First-principles data

compound, system, theory, remark, result
a free-standing (-201) film of 6 cation layers cut from β (C2/m) Ga2O3, "indexed on a 12.2 × 3.0 × 5.8 Å cell, 2×1 cell, with 2 × (O replaced by 2 F) on each face per 45 Å² cell", r2SCAN+rVV10, not checked against measurements, surface stress along the cell's 6.08 Å edge (positive if tensile) 3.80 N/m; surface stress perpendicular to the cell's 6.08 Å edge (positive if tensile) 0.79 N/m; magnitude of the shear surface stress along the cell's 6.08 Å edge 0.01 N/m
ZB InP, "H in an interstitial position complexed with H in an interstitial position, charge 0, atom: P with 4 In at 2.55 to 2.58 Å, 3.0 Å from the defect", HSE06 ΔSCF on r2SCAN geometries, "such values missed their lab check, which had only other elements; one k-point can split like atoms by about 0.3 eV", core-level P 2p binding-energy shift (relative to the perfect crystal) -0.04 eV